Computed values

Formula, Space group, System, Theory, V/N [Å^3/atom]
rhombohedral ClCsHRb, R3m, -0.8% biaxial strain in the (0001) plane, DFT-LDA, 30.9